Computed values

With SevenNet-l3i5 (machine-learned potential), we obtain for In3ScO6 (R3) an arithmetic mean of the Voigt and Reuss shear moduli of 61.15 GPa, a polycrystalline Young's modulus (Hill) of 162.2 GPa, a C11 of 259.4 GPa, a C12 of 136.3 GPa, a C13 of 105.8 GPa and a C33 of 205.7 GPa. Calculations on ordered In0.75Ga0.25Se (P3m1) with PET-OMAD-S+D3(BJ) (machine-learned potential) yield an arithmetic mean of the Voigt and Reuss shear moduli of 13.46 GPa, a polycrystalline Young's modulus (Hill) of 35.90 GPa, a C11 of 72.06 GPa, a C12 of 28.17 GPa, a C13 of 17.61 GPa and a C33 of 57.02 GPa.